Au$_{Hf}$ in m-hafnium(IV) oxide (total magnetic moment 1 μB for q = -4 and 0 μB for q = -5) was studied in HISS + one-dimensional multiphonon theory with HSE06 coupling (remark: it has rearranged away from the named sites; one charge is never the lowest (negative U); an unsure charge correction; other routes probably dominate; the repulsion is overstated; such values missed their lab check badly, and real capture can be far faster), where its direct multiphonon capture cross-section at 300 K (electron capture at charge -4) equals 1.4e-22 cm².